First-principles data

- amorphous 1:1:2 indium-gallium-zinc oxide, O atom (bonded to 1 Ga and 3 Zn; 3.41 Å from the defect) at an O vacancy holding one H (charge -1; as H on metal; the missing O was bonded to 2 Ga and 1 Zn; nearest metals Ga at 1.5 Å, Ga at 1.7 Å, Zn at 2.1 Å, Zn at 3.2 Å and Zn at 3.4 Å): LAK on r²SCAN geometries (remark: such values missed their lab check; a learned potential made the glass; metals trap two of the electrons, and in HSE06 such forms are almost never as stable as charge +1) ¹⁷O C_Q -1.94 MHz
- amorphous In-Ga-Zn oxide (In:Ga:Zn = 2:1:3), O atom (bonded to 2 In and 1 Zn; 2.86 Å from the defect) at interstitial H (charge -1; as H on metal; nearest metals In at 1.9 Å, In at 2.0 Å, In at 3.0 Å, Zn at 3.5 Å and Zn at 3.6 Å): LAK on r²SCAN geometries (remark: such values missed their lab check; a learned potential made the glass; usually not the lowest form at this charge; includes a lasting rearrangement of the glass) ¹⁷O C_Q 4.28 MHz
- amorphous In-Ga-Zn oxide (In:Ga:Zn = 4:1:1), O atom (of a hydroxyl; neighbours Ga at 1.94 Å (which has 4 O), In at 2.20 Å (3 O), In at 2.32 Å (6 O); H at 1.019 Å; 1.02 Å from the defect) at interstitial H (charge -1; as a hydroxyl; nearest metals Ga at 2.5 Å, Ga at 2.5 Å, In at 2.6 Å, In at 2.7 Å and In at 2.8 Å): HSE06 on r²SCAN geometries (remark: such values missed their lab check; a learned potential made the glass; the structure isn't a minimum in HSE06; metals trap two of the electrons, and in HSE06 such forms are almost never as stable as charge +1; the sign means little, as η is near 1) ¹⁷O C_Q -3.87 MHz, electric-field-gradient (EFG) asymmetry η 1
- amorphous 1:2:1 indium-gallium-zinc oxide, O atom (bonded to 2 In and 2 Zn; 3.98 Å from the defect) at interstitial H (charge -1; as a hydroxyl; nearest metals Zn at 2.2 Å, Ga at 2.2 Å, In at 2.7 Å, Zn at 2.8 Å and Ga at 3.1 Å): LAK on r²SCAN geometries (remark: such values missed their lab check; a learned potential made the glass; metals trap two of the electrons, and in HSE06 such forms are almost never as stable as charge +1) ¹⁷O C_Q -2.07 MHz
- amorphous 3:2:1 indium-gallium-zinc oxide, O atom (bonded to 2 In and 2 Zn; 3.01 Å from the defect) at interstitial H (charge -1; as a hydroxyl; nearest metals Ga at 2.5 Å, In at 2.6 Å, Zn at 2.6 Å, Zn at 3.0 Å and In at 3.1 Å): r2SCAN (remark: such values missed their lab check; a learned potential made the glass; it may ionize in a larger cell; metals trap two of the electrons, and in HSE06 such forms are almost never as stable as charge +1; includes a lasting rearrangement of the glass; the sign means little, as η is near 1) ¹⁷O C_Q -2.40 MHz, electric-field-gradient (EFG) asymmetry η 0.94
- amorphous In-Zn mixed oxide with a molar In-to-Zn ratio of 1:1, O atom (bonded to 2 In and 2 Zn at 1.98 to 2.39 Å), defect-free, quenched sample 6: r²SCAN with semicore states (remark: such values missed their lab check; a learned potential made the glass) ¹⁷O C_Q -1.92 MHz
- amorphous Ga-Zn oxide (Ga:Zn = 1:1), O atom (bonded to 2 Ga and 1 Zn at 1.83 to 2.18 Å), defect-free, quenched sample 4: LAK on r²SCAN geometries (remark: such values missed their lab check; a learned potential made the glass) ¹⁷O C_Q -5.51 MHz
- amorphous 10:1:1 indium-gallium-zinc oxide, O atom (bonded to 4 In at 2.14 to 2.29 Å), defect-free, quenched sample 5: LAK on r²SCAN geometries (remark: such values missed their lab check; a learned potential made the glass; the sign means little, as η is near 1) ¹⁷O C_Q -0.93 MHz
- amorphous 4:2:3 indium-gallium-zinc oxide, O atom (bonded to 3 In and 1 Zn; 2.67 Å from the defect) at an O vacancy with one H 3.4 Å away (charge -1; as H on metal; the missing O was bonded to 1 In, 1 Ga and 2 Zn; the metals nearest to the vacant site are In at 1.4 Å, In at 2.1 Å, In at 2.1 Å, Zn at 3.0 Å and Ga at 3.4 Å): HSE06 on r²SCAN geometries (remark: such values missed their lab check; a learned potential made the glass; metals trap two of the electrons, and in HSE06 such forms are almost never as stable as charge +1) ¹⁷O C_Q 3.10 MHz
- amorphous Ga-Zn oxide (Ga:Zn = 2:1), O atom (bonded to 2 Ga and 1 Zn; 2.88 Å from the defect) at interstitial H (charge -1; as a hydroxyl; nearest metals Ga at 2.5 Å, Ga at 2.7 Å, Ga at 3.1 Å, Ga at 3.3 Å and Ga at 3.3 Å): r2SCAN (remark: such values missed their lab check; a learned potential made the glass; metals trap two of the electrons; includes a lasting rearrangement of the glass) ¹⁷O C_Q 4.84 MHz, electric-field-gradient (EFG) asymmetry η 0.89
- amorphous In-Ga mixed oxide with a molar In-to-Ga ratio of 2:1, O atom (bonded to 3 In and 1 Ga; 2.72 Å from the defect) at interstitial H (charge -1; as H on metal; nearest metals Ga at 1.6 Å, In at 2.1 Å, Ga at 3.0 Å, Ga at 3.1 Å and Ga at 3.4 Å): HSE06 on r²SCAN geometries (remark: such values missed their lab check; a learned potential made the glass; usually not the lowest form at this charge; the sign means little, as η is near 1) ¹⁷O C_Q 1.96 MHz
- amorphous In-Ga mixed oxide with a molar In-to-Ga ratio of 1:2, O atom (bonded to 3 In; 2.92 Å from the defect) at an O vacancy holding one H (charge +1; as H on metal; the missing O was bonded to 3 Ga; nearest metals Ga at 1.7 Å, Ga at 1.9 Å, Ga at 2.2 Å, In at 3.2 Å and Ga at 3.7 Å): LAK on r²SCAN geometries (remark: such values missed their lab check; a learned potential made the glass; includes a lasting rearrangement of the glass) ¹⁷O C_Q 5.24 MHz
- amorphous In-Zn oxide (In:Zn = 2:1), O atom (bonded to 4 In at 2.15 to 2.28 Å), defect-free, quenched sample 4: r²SCAN with semicore states (remark: such values missed their lab check; a learned potential made the glass) ¹⁷O C_Q 1.67 MHz
- amorphous In-Zn mixed oxide with a molar In-to-Zn ratio of 5:1, O atom (bonded to 4 In; 2.46 Å from the defect) at an O vacancy holding one H (charge +1; as H on metal; the missing O was bonded to 4 In; nearest metals In at 2.0 Å, In at 2.4 Å, In at 2.4 Å, In at 2.9 Å and In at 3.4 Å): LAK on r²SCAN geometries (remark: such values missed their lab check; a learned potential made the glass; the sign means little, as η is near 1) ¹⁷O C_Q 1.76 MHz
- amorphous Ga-Zn mixed oxide with a molar Ga-to-Zn ratio of 5:1, O atom (bonded to 3 Ga; 3.53 Å from the defect) at interstitial H (charge -1; as H on metal; nearest metals Ga at 1.6 Å, Ga at 1.6 Å, Ga at 2.9 Å, Ga at 3.0 Å and Ga at 3.3 Å): LAK on r²SCAN geometries (remark: such values missed their lab check; a learned potential made the glass; usually not the lowest form at this charge) ¹⁷O C_Q 4.65 MHz
- amorphous 1:3:2 indium-gallium-zinc oxide, O atom (bonded to 2 Ga and 1 Zn; 3.28 Å from the defect) at an O vacancy with one H 2.6 Å away (charge -1; as H on metal; the missing O was bonded to 1 Ga and 3 Zn; the metals nearest to the vacant site are Ga at 1.5 Å, Zn at 1.7 Å, Zn at 1.8 Å, Zn at 3.0 Å and Ga at 3.3 Å): HSE06 on r²SCAN geometries (remark: such values missed their lab check; a learned potential made the glass; metals trap two of the electrons, and in HSE06 such forms are almost never as stable as charge +1) ¹⁷O C_Q 6.01 MHz